First-principles data

scalar-relativistic r²SCAN run on single gas-phase pair of neutral S and Rh atoms, lowest electronic state found, relative to the separate atoms (remark: not checked against measurements) finished: pair interaction energy at an interatomic distance of 2 Å = -3.880 eV
scalar-relativistic LDA run on single gas-phase pair of neutral Co and I atoms, lowest electronic state found, relative to the separate atoms (remark: not checked against measurements) finished: pair interaction energy at an interatomic distance of 0.3 Å = 8813.0 eV, pair interaction energy at an interatomic distance of 0.35 Å = 5935.4 eV, pair interaction energy at an interatomic distance of 0.4 Å = 4155.7 eV, pair interaction energy at an interatomic distance of 0.45 Å = 2973.5 eV, pair interaction energy at an interatomic distance of 0.5 Å = 2120.7 eV, pair interaction energy at an interatomic distance of 0.6 Å = 1135.2 eV
scalar-relativistic CCSD(T) run on single gas-phase pair of neutral Pd and Re atoms, lowest electronic state found, relative to the separate atoms (remark: not checked against measurements; lacks spin-orbit coupling, which matters here) finished: pair interaction energy at an interatomic distance of 1.1 Å = 150.7 eV, pair interaction energy at an interatomic distance of 1.2 Å = 92.82 eV, pair interaction energy at an interatomic distance of 1.3 Å = 57.17 eV, pair interaction energy at an interatomic distance of 1.4 Å = 35.15 eV, pair interaction energy at an interatomic distance of 1.5 Å = 21.62 eV, pair interaction energy at an interatomic distance of 1.6 Å = 13.36 eV
scalar-relativistic Hartree-Fock run on single gas-phase pair of neutral H and Si atoms, lowest electronic state found, relative to the separate atoms (remark: not checked against measurements) finished: pair interaction energy at an interatomic distance of 1.2 Å = -0.975 eV
scalar-relativistic Hartree-Fock run on an isolated pair of neutral Cd and Ta atoms, lowest electronic state found, relative to the separate atoms (remark: not checked against measurements) finished: pair interaction energy at an interatomic distance of 0.4 Å = 7846.5 eV, pair interaction energy at an interatomic distance of 0.45 Å = 5410.5 eV, pair interaction energy at an interatomic distance of 0.5 Å = 3824.6 eV, pair interaction energy at an interatomic distance of 0.6 Å = 2065.6 eV, pair interaction energy at an interatomic distance of 0.7 Å = 1184.1 eV, pair interaction energy at an interatomic distance of 0.8 Å = 694.1 eV
scalar-relativistic ωB97M-V run on an isolated pair of neutral N and As atoms, lowest electronic state found, relative to the separate atoms (remark: not checked against measurements) finished: pair interaction energy at an interatomic distance of 1.5 Å = -4.448 eV
scalar-relativistic ωB97M-V run on single gas-phase pair of neutral Li and Bi atoms, lowest electronic state found, relative to the separate atoms (remark: not checked against measurements) finished: pair interaction energy at an interatomic distance of 0.4 Å = 813.1 eV, pair interaction energy at an interatomic distance of 0.45 Å = 591.6 eV, pair interaction energy at an interatomic distance of 0.5 Å = 441.8 eV, pair interaction energy at an interatomic distance of 0.6 Å = 262.6 eV
scalar-relativistic r²SCAN run on single gas-phase pair of neutral Na and Au atoms, lowest electronic state found, relative to the separate atoms (remark: not checked against measurements) finished: pair interaction energy at an interatomic distance of 1.2 Å = 43.85 eV, pair interaction energy at an interatomic distance of 1.3 Å = 28.11 eV, pair interaction energy at an interatomic distance of 1.4 Å = 17.82 eV, pair interaction energy at an interatomic distance of 1.5 Å = 11.03 eV, pair interaction energy at an interatomic distance of 1.6 Å = 6.513 eV, pair interaction energy at an interatomic distance of 1.8 Å = 1.391 eV
scalar-relativistic PBE0 run on single gas-phase pair of neutral Fe and Ta atoms, lowest electronic state found, relative to the separate atoms (remark: not checked against measurements; lacks spin-orbit coupling, which matters here) finished: pair interaction energy at an interatomic distance of 1.6 Å = 1.524 eV, pair interaction energy at an interatomic distance of 1.8 Å = -0.889 eV
scalar-relativistic LDA run on single gas-phase pair of neutral La and Ir atoms, lowest electronic state found, relative to the separate atoms (remark: not checked against measurements; lacks spin-orbit coupling, which matters here) finished: pair interaction energy at an interatomic distance of 1.8 Å = -4.876 eV, pair interaction energy at an interatomic distance of 2 Å = -8.703 eV
scalar-relativistic PBE0 run on single gas-phase pair of neutral Ti and Pt atoms, lowest electronic state found, relative to the separate atoms (remark: not checked against measurements) finished: pair interaction energy at an interatomic distance of 0.7 Å = 696.0 eV, pair interaction energy at an interatomic distance of 0.8 Å = 399.0 eV, pair interaction energy at an interatomic distance of 0.9 Å = 235.1 eV
scalar-relativistic CCSD(T) run on an isolated pair of neutral Cu and Se atoms, lowest electronic state found, relative to the separate atoms (remark: not checked against measurements) finished: pair interaction energy at an interatomic distance of 1.3 Å = 21.64 eV, pair interaction energy at an interatomic distance of 1.4 Å = 12.44 eV, pair interaction energy at an interatomic distance of 1.5 Å = 6.540 eV, pair interaction energy at an interatomic distance of 1.6 Å = 2.764 eV, pair interaction energy at an interatomic distance of 1.8 Å = -1.062 eV, pair interaction energy at an interatomic distance of 2 Å = -2.346 eV
scalar-relativistic CCSD(T) run on single gas-phase pair of neutral Kr and Ta atoms, lowest electronic state found, relative to the separate atoms (remark: not checked against measurements) finished: pair interaction energy at an interatomic distance of 0.6 Å = 1625.1 eV, pair interaction energy at an interatomic distance of 0.7 Å = 911.5 eV, pair interaction energy at an interatomic distance of 0.8 Å = 547.1 eV, pair interaction energy at an interatomic distance of 0.9 Å = 342.2 eV, pair interaction energy at an interatomic distance of 1 Å = 219.6 eV
scalar-relativistic ωB97M-V run on an isolated pair of neutral P and Sn atoms, lowest electronic state found, relative to the separate atoms (remark: not checked against measurements) finished: pair interaction energy at an interatomic distance of 0.25 Å = 8003.5 eV, pair interaction energy at an interatomic distance of 0.3 Å = 5339.3 eV, pair interaction energy at an interatomic distance of 0.35 Å = 3696.5 eV, pair interaction energy at an interatomic distance of 0.4 Å = 2597.4 eV, pair interaction energy at an interatomic distance of 0.45 Å = 1874.6 eV, pair interaction energy at an interatomic distance of 0.5 Å = 1388.7 eV
scalar-relativistic MP2 run on single gas-phase pair of neutral Sc and Sb atoms, lowest electronic state found, relative to the separate atoms (remark: not checked against measurements) finished: pair interaction energy at an interatomic distance of 0.25 Å = 10967.7 eV, pair interaction energy at an interatomic distance of 0.3 Å = 7134.3 eV, pair interaction energy at an interatomic distance of 0.35 Å = 4810.3 eV, pair interaction energy at an interatomic distance of 0.4 Å = 3377.3 eV, pair interaction energy at an interatomic distance of 0.45 Å = 2453.5 eV, pair interaction energy at an interatomic distance of 0.5 Å = 1835.0 eV
scalar-relativistic PBE0 run on single gas-phase pair of neutral Se and Zr atoms, lowest electronic state found, relative to the separate atoms (remark: not checked against measurements) finished: pair interaction energy at an interatomic distance of 0.3 Å = 8617.5 eV, pair interaction energy at an interatomic distance of 0.35 Å = 5802.6 eV, pair interaction energy at an interatomic distance of 0.4 Å = 4014.7 eV, pair interaction energy at an interatomic distance of 0.45 Å = 2893.8 eV, pair interaction energy at an interatomic distance of 0.5 Å = 2145.5 eV, pair interaction energy at an interatomic distance of 0.6 Å = 1139.3 eV
scalar-relativistic r²SCAN run on single gas-phase pair of neutral He and Au atoms, lowest electronic state found, relative to the separate atoms (remark: not checked against measurements) finished: pair interaction energy at an interatomic distance of 0.1 Å = 9630.1 eV, pair interaction energy at an interatomic distance of 0.125 Å = 6560.7 eV, pair interaction energy at an interatomic distance of 0.15 Å = 4667.1 eV, pair interaction energy at an interatomic distance of 0.2 Å = 2583.7 eV, pair interaction energy at an interatomic distance of 0.25 Å = 1582.4 eV, pair interaction energy at an interatomic distance of 0.3 Å = 1042.8 eV
scalar-relativistic MP2 run on single gas-phase pair of neutral In and Bi atoms, lowest electronic state found, relative to the separate atoms (remark: not checked against measurements) finished: pair interaction energy at an interatomic distance of 0.9 Å = 563.9 eV, pair interaction energy at an interatomic distance of 1 Å = 358.1 eV, pair interaction energy at an interatomic distance of 1.1 Å = 228.1 eV
scalar-relativistic MP2 run on single gas-phase pair of neutral Cl and I atoms, lowest electronic state found, relative to the separate atoms (remark: not checked against measurements) finished: pair interaction energy at an interatomic distance of 0.9 Å = 242.6 eV, pair interaction energy at an interatomic distance of 1 Å = 164.1 eV, pair interaction energy at an interatomic distance of 1.1 Å = 111.8 eV, pair interaction energy at an interatomic distance of 1.2 Å = 75.21 eV, pair interaction energy at an interatomic distance of 1.3 Å = 49.45 eV, pair interaction energy at an interatomic distance of 1.4 Å = 31.60 eV
scalar-relativistic LDA run on an isolated pair of neutral F and Ga atoms, lowest electronic state found, relative to the separate atoms (remark: not checked against measurements) finished: pair interaction energy at an interatomic distance of 0.45 Å = 745.0 eV, pair interaction energy at an interatomic distance of 0.5 Å = 540.9 eV, pair interaction energy at an interatomic distance of 0.6 Å = 303.0 eV, pair interaction energy at an interatomic distance of 0.7 Å = 179.7 eV, pair interaction energy at an interatomic distance of 0.8 Å = 108.5 eV, pair interaction energy at an interatomic distance of 0.9 Å = 62.06 eV
scalar-relativistic ωB97M-V run on single gas-phase pair of neutral Rh and Os atoms, lowest electronic state found, relative to the separate atoms (remark: not checked against measurements; lacks spin-orbit coupling, which matters here) finished: pair interaction energy at an interatomic distance of 1.1 Å = 143.3 eV, pair interaction energy at an interatomic distance of 1.2 Å = 85.44 eV, pair interaction energy at an interatomic distance of 1.3 Å = 50.08 eV, pair interaction energy at an interatomic distance of 1.4 Å = 28.56 eV, pair interaction energy at an interatomic distance of 1.5 Å = 15.61 eV, pair interaction energy at an interatomic distance of 1.6 Å = 7.984 eV
scalar-relativistic PBE0 run on single gas-phase pair of neutral In and La atoms, lowest electronic state found, relative to the separate atoms (remark: not checked against measurements) finished: pair interaction energy at an interatomic distance of 0.35 Å = 9900.5 eV, pair interaction energy at an interatomic distance of 0.4 Å = 6911.6 eV, pair interaction energy at an interatomic distance of 0.45 Å = 4950.1 eV, pair interaction energy at an interatomic distance of 0.5 Å = 3636.6 eV, pair interaction energy at an interatomic distance of 0.6 Å = 2007.9 eV, pair interaction energy at an interatomic distance of 0.7 Å = 1184.7 eV
scalar-relativistic MP2 run on an isolated pair of neutral O atoms, lowest electronic state found, relative to the separate atoms (remark: not checked against measurements) finished: pair interaction energy at an interatomic distance of 0.6 Å = 79.58 eV, pair interaction energy at an interatomic distance of 0.8 Å = 14.10 eV, pair interaction energy at an interatomic distance of 0.9 Å = 2.722 eV, pair interaction energy at an interatomic distance of 1 Å = -2.668 eV, pair interaction energy at an interatomic distance of 1.1 Å = -4.906 eV
scalar-relativistic ωB97M-V run on single gas-phase pair of neutral Kr and Tl atoms, lowest electronic state found, relative to the separate atoms (remark: not checked against measurements) finished: pair interaction energy at an interatomic distance of 0.8 Å = 668.3 eV, pair interaction energy at an interatomic distance of 0.9 Å = 414.2 eV, pair interaction energy at an interatomic distance of 1 Å = 261.9 eV
scalar-relativistic r²SCAN run on an isolated pair of neutral Mn and Cd atoms, lowest electronic state found, relative to the separate atoms (remark: not checked against measurements) finished: pair interaction energy at an interatomic distance of 0.3 Å = 7750.9 eV, pair interaction energy at an interatomic distance of 0.35 Å = 5214.1 eV, pair interaction energy at an interatomic distance of 0.4 Å = 3635.3 eV, pair interaction energy at an interatomic distance of 0.45 Å = 2618.1 eV, pair interaction energy at an interatomic distance of 0.5 Å = 1934.5 eV, pair interaction energy at an interatomic distance of 0.6 Å = 1042.2 eV
scalar-relativistic ωB97M-V run on single gas-phase pair of neutral Li and V atoms, lowest electronic state found, relative to the separate atoms (remark: not checked against measurements) finished: pair interaction energy at an interatomic distance of 0.3 Å = 694.4 eV, pair interaction energy at an interatomic distance of 0.35 Å = 475.4 eV, pair interaction energy at an interatomic distance of 0.4 Å = 336.0 eV, pair interaction energy at an interatomic distance of 0.45 Å = 244.9 eV, pair interaction energy at an interatomic distance of 0.5 Å = 183.7 eV, pair interaction energy at an interatomic distance of 0.6 Å = 110.4 eV
scalar-relativistic Hartree-Fock run on an isolated pair of neutral He and Na atoms, lowest electronic state found, relative to the separate atoms (remark: not checked against measurements) finished: pair interaction energy at an interatomic distance of 0.6 Å = 57.34 eV, pair interaction energy at an interatomic distance of 0.7 Å = 38.68 eV, pair interaction energy at an interatomic distance of 0.8 Å = 25.34 eV, pair interaction energy at an interatomic distance of 0.9 Å = 16.40 eV, pair interaction energy at an interatomic distance of 1 Å = 10.59 eV, pair interaction energy at an interatomic distance of 1.1 Å = 6.860 eV
scalar-relativistic CCSD(T) run on single gas-phase pair of neutral P and Bi atoms, lowest electronic state found, relative to the separate atoms (remark: not checked against measurements) finished: pair interaction energy at an interatomic distance of 0.5 Å = 1831.7 eV, pair interaction energy at an interatomic distance of 0.6 Å = 1047.9 eV, pair interaction energy at an interatomic distance of 0.7 Å = 632.3 eV, pair interaction energy at an interatomic distance of 0.8 Å = 387.1 eV, pair interaction energy at an interatomic distance of 0.9 Å = 241.8 eV
scalar-relativistic CCSD(T) run on single gas-phase pair of neutral Si and Cl atoms, lowest electronic state found, relative to the separate atoms (remark: not checked against measurements) finished: pair interaction energy at an interatomic distance of 1.5 Å = 2.726 eV, pair interaction energy at an interatomic distance of 1.6 Å = -0.392 eV, pair interaction energy at an interatomic distance of 1.8 Å = -3.396 eV
scalar-relativistic MP2 run on an isolated pair of neutral He and Rh atoms, lowest electronic state found, relative to the separate atoms (remark: not checked against measurements) finished: pair interaction energy at an interatomic distance of 2.4 Å = 0.168 eV, pair interaction energy at an interatomic distance of 2.6 Å = 0.109 eV, pair interaction energy at an interatomic distance of 2.8 Å = 0.056 eV
scalar-relativistic PBE0 run on single gas-phase pair of neutral Zn and Tl atoms, lowest electronic state found, relative to the separate atoms (remark: not checked against measurements) finished: pair interaction energy at an interatomic distance of 0.8 Å = 517.9 eV, pair interaction energy at an interatomic distance of 0.9 Å = 321.9 eV, pair interaction energy at an interatomic distance of 1 Å = 205.1 eV
scalar-relativistic Hartree-Fock run on single gas-phase pair of neutral Cs and Re atoms, lowest electronic state found, relative to the separate atoms (remark: not checked against measurements) finished: pair interaction energy at an interatomic distance of 0.9 Å = 524.2 eV, pair interaction energy at an interatomic distance of 1 Å = 337.3 eV, pair interaction energy at an interatomic distance of 1.1 Å = 220.8 eV